Task: estimate the MACE-MPA-0 (machine-learned potential) result for Sn4SeS3 (Pm-3m) (on the lattice of Pb4SeS3) (remark: without LO-TO splitting).
Answer: top optical phonon 93 cm⁻¹

Task: estimate the r²SCAN result for K2TaVO6 (No. 225).
Answer: Poisson's ratio (Hill average) 0.242, longitudinal speed of sound in a polycrystal 8.012 km/s, transverse speed of sound in a polycrystal 4.676 km/s and elastic Debye temperature 679.1 K